[harmonic transition-state theory on RPBE//rev-vdW-DF2] the reaction MoHCp2* → MoCp2* + H* on Si-terminated Mo5Si3(110): log10 of the forward rate constant in s⁻¹ (200 °C) = 7.4, log10 of the forward rate constant in s⁻¹ (300 °C) = 8.4, log10 of the forward rate constant in s⁻¹ (400 °C) = 9.1, log10 of the backward rate constant in s⁻¹ (300 °C, per site at unit coverages) = 3.5
[HSE06 on r²SCAN geometries] amorphous InGaZnO4 (cooled at 3 K/ps), Ga atom (bonded to 4 O; 3.18 Å from the defect) at an O vacancy with one H 3.4 Å away (charge -1; as H on metal; the missing O was bonded to 2 Ga and 2 Zn; the metals nearest to the vacant site are Zn at 1.3 Å, Zn at 1.6 Å, Ga at 2.3 Å, In at 2.8 Å and Ga at 3.2 Å) (remark: such values missed their lab check; a learned potential made the glass; it may ionize in a larger cell; metals trap two of the electrons, and in HSE06 such forms are almost never as stable as charge +1): quadrupole coupling C_Q of ⁷¹Ga = 21.8 MHz
[HSE06 at r²SCAN's lattice] beta-Ga2O3 (space group C2/m), Ca on Ga's site next to N on O's site, charge +3, at a 6-fold site of Ga and a 3-fold site of O, C1 symmetry, local vibrational mode: the highest of 2 (remark: its lab check passed, but had no case like this): harmonic wavenumber = 1167 cm-1
[PBE0-D3(BJ)//ωB97X-D3(BJ)] the gas-phase ligand exchange Co(EtCp)2 + AlH3 → CoH(EtCp) + AlH2(EtCp) (remark: not checked against measurements): transition-state enthalpy at 298 K (relative to the separated reactants, quartet path, step 1 of 2) = -17.0 kJ/mol